Calculated properties

According to DFT (PBEsol), perovskite-phase NaTaO$_3$ (coherent (111) film at -2% biaxial strain, one P21/c domain, pseudocubic axes a, b, c from shortest to longest, 0 K, strain held constant) (remark: the same calculation in r2SCAN+rVV10 missed its lab check; the soft mode is very sensitive to the pseudopotentials) has an avg. static dielectric constant κ of 112, a static dielectric constant ε$_s$ normal to the film plane of 146, a static ε$_r$ (E ∥ a) of 98.9, an ε$_b$(0) of 118 and a static dielectric tensor component ε$_{cc}$ of 118.
At the DFT (PBEsol) level, the tetragonal (P42/nmc) phase of ZrO$_2$ doped with Sc on 12.5% of cation sites, with 3.12% of the O sites vacant for charge compensation (epitaxially strained to the (111) plane of the polar phase at -2% biaxial strain, in its own lowest-energy orientation, single Zr$_{28}$Sc$_4$O$_{62}$ SQS) (remark: the same calculation in r2SCAN+rVV10 missed its lab check) shows a one third of the trace of the static dielectric tensor at fixed strain of 36.2, an out-of-plane static permittivity at fixed strain, fourfold axis about 55° from the film normal of 39.2, a smallest eigenvalue of the static ε$_r$ tensor at zero strain change of 22.1, an intermediate principal static κ at fixed strain of 42.7 and a largest principal static relative permittivity ε^S of 43.9.
According to DFT (PBEsol), polar orthorhombic (Pca21) HfO$_2$ with La on 3.12% of the cation sites and P on 3.12% of the cation sites (no applied stress, one SQS realization with cell contents Hf$_{30}$LaPO$_{64}$) has a one third of the trace of the static dielectric tensor at fixed strain of 23.5, an ε$_{aa}$(0) at fixed strain, a being the long axis of 20.4, a static dielectric tensor component ε$_{22}$ at constant strain of 25.7 and a low-frequency dielectric constant along [001], the polar axis, at constant strain of 24.5.
According to HSE06 hybrid DFT, the P21/c monoclinic phase of HfO$_2$ with Ca dopants on 6.25% of cation sites and W co-dopants on 6.25% (no applied stress, one SQS realization with cell contents Hf$_{28}$Ca$_2$W$_2$O$_{64}$) has a one third of the trace of the static dielectric tensor at fixed strain of 18.6, a smallest eigenvalue of the static ε$_r$ tensor at zero strain change of 15.2, an intermediate principal static κ at fixed strain of 19.5 and a largest principal static relative permittivity ε^S of 21.0.